According to DD-PBE0, H interstitial in amorphous InGaZnO$_4$ (simulation cell of 168 atoms, sample ID 2) (remark: a learned potential made the glass; the activation energy is too high, to judge by measurements) has an E$_m$ (long-range, from the deepest site), q = +1 of 1.18 eV.